Crystal & Symmetry & System & Functional & Result & experiment \\
\hline
Al1 O5 W1 & P$\bar{3}$ & - & r2SCAN+rVV10 & crystallographic density D$_x$ 6.19 g/cm³; energy relative to competing phases 77 meV/atom; cohesive energy (E$_{coh}$) 6.23 eV per atom & - \\
B3O3N & Pmc21 & - & r²SCAN & crystallographic density D$_x$ 3.36 g/cm³; energy relative to competing phases 124 meV/atom; cohesive energy (E$_{coh}$) 6.64 eV per atom & - \\
Bi1 F5 Sn1 & Cc & - & r2SCAN+rVV10 & crystallographic density D$_x$ 6.64 g/cm³; energy relative to competing phases 41 meV/atom; cohesive energy (E$_{coh}$) 4.03 eV per atom & - \\
At6 Cd1 Fr2 Sr1 & P$\bar{3}$m1 & - & r2SCAN+rVV10 & crystallographic density D$_x$ 6.54 g/cm³; energy relative to competing phases 12 meV/atom & - \\
Ga3 P4 & P$\bar{1}$ & - & r2SCAN+rVV10 & crystallographic density D$_x$ 4.00 g/cm³; energy relative to competing phases 47 meV/atom; cohesive energy (E$_{coh}$) 3.72 eV per atom; DOS at the Fermi level 0.07 per eV per atom & - \\
C1 N1 Nb1 W1 & Pmm2 & - & r²SCAN & crystallographic density D$_x$ 11.80 g/cm³; energy relative to competing phases 58 meV/atom; cohesive energy (E$_{coh}$) 7.40 eV per atom; DOS at the Fermi level 0.11 per eV per atom & - \\
ZnFeO2 & Fdd2 & - & r2SCAN+U & crystallographic density D$_x$ 5.25 g/cm³; energy relative to competing phases 54 meV/atom & - \\
Cd3 Cu2 O5 & C2/c & - & r2SCAN+U & crystallographic density D$_x$ 7.56 g/cm³; energy relative to competing phases 32 meV/atom & - \\
Fe8 Sc4 V2 Zr1 & I4$_1$/a & - & r²SCAN & crystallographic density D$_x$ 5.93 g/cm³; energy relative to competing phases 7 meV/atom; cohesive energy (E$_{coh}$) 4.72 eV per atom; DOS at the Fermi level 0.55 per eV per atom & - \\
Pd2HfTaSe6 & Cm & no spin & r2SCAN+rVV10 & crystallographic density D$_x$ 7.65 g/cm³; cohesive energy (E$_{coh}$) 4.85 eV per atom; DOS at the Fermi level 0.442 per eV per atom & - \\
Nb2 Ni3 P4 & Pnma & - & r²SCAN & crystallographic density D$_x$ 6.68 g/cm³; energy relative to competing phases -16 meV/atom; cohesive energy (E$_{coh}$) 5.29 eV per atom; DOS at the Fermi level 0.40 per eV per atom & - \\
(NO2)2Zr4(NO3)(PO4)2(OH)F10 & P1 & - & r²SCAN & crystallographic density D$_x$ 2.45 g/cm³; energy relative to competing phases 80 meV/atom; cohesive energy (E$_{coh}$) 5.17 eV per atom & - \\
CrV3O7 & P-1 & - & r2SCAN+U & crystallographic density D$_x$ 4.76 g/cm³; energy relative to competing phases 2 meV/atom & - \\
Co1 Cu2 Se3 & Cm & - & r2SCAN+rVV10 & crystallographic density D$_x$ 6.12 g/cm³; energy relative to competing phases 160 meV/atom; cohesive energy (E$_{coh}$) 3.69 eV per atom; DOS at the Fermi level 0.25 per eV per atom & - \\
Ir3 P2 Sc3 Si1 & P$\bar{6}$2m & - & r²SCAN & crystallographic density D$_x$ 9.72 g/cm³; energy relative to competing phases -76 meV/atom; cohesive energy (E$_{coh}$) 6.34 eV per atom; DOS at the Fermi level 0.35 per eV per atom & - \\
La1 Mo1 O4 & P4/nmm & - & r2SCAN+U & crystallographic density D$_x$ 5.62 g/cm³; energy relative to competing phases 172 meV/atom & - \\
ordered W$_{0.875}$Mo$_{0.125}$ & R$\bar{3}$m & - & r²SCAN & crystallographic density D$_x$ 18.08 g/cm³; energy relative to competing phases -1 meV/atom; cohesive energy (E$_{coh}$) 7.68 eV per atom; DOS at the Fermi level 0.37 per eV per atom & - \\
Cr1 O7 Ta2 & I$\bar{4}$m2 & - & r²SCAN & crystallographic density D$_x$ 6.81 g/cm³; energy relative to competing phases 77 meV/atom; cohesive energy (E$_{coh}$) 6.67 eV per atom; DOS at the Fermi level 0.08 per eV per atom & - \\
Rh3O4F & Cm & - & r²SCAN & crystallographic density D$_x$ 6.78 g/cm³; energy relative to competing phases 189 meV/atom; cohesive energy (E$_{coh}$) 4.43 eV per atom & - \\
Al3 O6 Y1 & C2/c & treated as non-magnetic & r²SCAN & crystallographic density D$_x$ 4.14 g/cm³; cohesive energy (E$_{coh}$) 6.64 eV per atom & - \\
Mo1 N4 Si1 Zn2 & Pc & - & r²SCAN & crystallographic density D$_x$ 6.23 g/cm³; energy relative to competing phases 39 meV/atom; cohesive energy (E$_{coh}$) 4.71 eV per atom & - \\
SiSe3 & Cmcm & - & r2SCAN+rVV10 & crystallographic density D$_x$ 4.28 g/cm³; energy relative to competing phases 115 meV/atom; cohesive energy (E$_{coh}$) 3.49 eV per atom; DOS at the Fermi level 0.15 per eV per atom & - \\
Ag3 Bi3 Ni1 Sc1 & P3m1 & - & r2SCAN+rVV10 & crystallographic density D$_x$ 9.73 g/cm³; energy relative to competing phases 134 meV/atom; cohesive energy (E$_{coh}$) 3.42 eV per atom; DOS at the Fermi level 0.40 per eV per atom & - \\
Al5 O12 Y3 & Pm & - & r²SCAN & crystallographic density D$_x$ 4.94 g/cm³; energy relative to competing phases 108 meV/atom; cohesive energy (E$_{coh}$) 6.69 eV per atom & Al5 O12 Y3 (Ia-3d): density 4.56 g/cm³ (298 K, Ce-activated) \\